Computed values

| formula | symmetry | functional | static refractive index n(0) | high-frequency dielectric constant | refractive index n (λ = 589 nm) | optical anisotropy Δn in the long-wavelength limit | Δn(589 nm) | optical absorption edge at 1 μm⁻¹ (direct transitions only) [eV] |
|---|---|---|---|---|---|---|---|---|
| PmZn3P3 | P63/mmc | r2SCAN shifted to the HSE06 gap | 3.40 | 11.6 | 4.37 | 0.064 | 0.629 | 1.92 |